Computed values

We ran DFT-r2SCAN on one impact of a neutral 4 eV Xe atom on bare Pt(111) slab (at peak projectile force in an impact at 45° to the surface normal on a slab at 0 K, incoming line at perpendicular distances of 0.44 and 1.89 Å from two uppermost Pt atoms) (remark: not checked against measurements; one trajectory, not a mean) and found that its potential energy referenced to the undisturbed surface and a distant projectile is 1.42 eV.